First-principles data

[harmonic transition-state theory on rev-vdW-DF2] step AlCl* → Al* + Cl* on the Al/Rh-terminated RhAl(110) surface with a P precoverage of 7.9 nm⁻², slab area 1.01 × 10⁻¹⁴ cm² per cell (remark: this method missed its lab check on clean surfaces' barriers; the layer has a lower arrangement that the search missed; the barrier may be too high, as the path starts above the reactants' lowest state; the surface itself rearranges; counts from the reactant's rearranged layer; the top may be too high, as its layer is in a higher form than the reactant's; the search may have missed a lower arrangement of the layer): log10 of the reactive uptake coefficient per gas-surface collision at T = 300 °C = -2.2
[r²SCAN] (111)-oriented copper with 9.1 × 10¹⁴ sulfur atoms/cm² added to its bare surface, recoil ejection of S from the surface, outward normal impulse on an outermost sulfur atom bound to the surface via 3 copper neighbors, 0.66 nm² simulation cell at 0 K: mean S–Cu anchoring bond length, pre-kick = 2.15 angstrom, pre-kick Bader charge of the kicked S = -0.66 e, mean Bader charge ⟨q_Cu⟩ of its bonding partners before the recoil = 0.38 e